DFT results

At the r2SCAN on HSE06 geometries level, nitrogen at the oxygen position neighboring nitrogen at the oxygen position in OZn (charge -1, spin 1/2, about Cs symmetry, nucleus: Zn with 2 N at 1.95 to 1.96 Å and 2 O at 2.01 Å, 1.95 Å from the atom with the most spin) shows a zinc-67 nuclear quadrupole coupling constant (NQCC) of 2.53 MHz and a net unpaired spin inside the atomic Voronoi polyhedron of 0.067 electrons.
At the PBE0-D3(BJ) on r2SCAN+rVV10 geometries level, one CO2 molecule in a-SiO2 with OH:Si = 1:6 (Si36O75H6 cell) (lowest-energy site in one cell, centered 2.92 Å from the nearest atom of the pristine glass, shortest contact O–H 2.23 Å) (remark: not checked against measurements; the glass is a bond-switching model) shows an E_sol (vs. free gas, < 0 if bound) of -0.53 eV.
According to rev-vdW-DF2, Ti(CH3)(NH3)Cl3(ads) → Ti(NH3)Cl3(ads) + CH3(ads) on mixed-terminated (N/Ti) TiN(100) has a dTS(Ti-C), breaking bond of 3.63 Å, an abs(ν_imag) at the TS, rigid slab of 242 cm⁻¹, a Q_ads^TS (Bader, net) of -0.85 e and a ΔE_ZPE‡ for the forward reaction of -0.04 eV.
According to r2SCAN + transition-state theory with a kT/h prefactor, a Si dangling bond (backed by three C) near the interface of nitrided SiO2 on the polar faces of 4H-SiC (0.7 Å into the 4H-SiC from interface 1, the Si face, (0001), of 4H-SiC against nitrided SiO2, total charge +1, reaction: Si-H + H on an anion → bare Si + H2) (remark: one path at one site in one model; the same calculation in HSE06 missed its lab check) has a decadic logarithm of the forward rate constant in 1/s, corrected for zero-point energy, at 125 °C of 1.2 and a decadic logarithm of the forward rate constant in 1/s, corrected for zero-point energy, at 400 °C of 6.2.